Q: What does HSE06 give for Ac vacancy in AcSF (P4/nmm) (remark: further charges may be stable)?
A: The (3+/+) thermodynamic transition level above the valence band edge is 0.53 eV.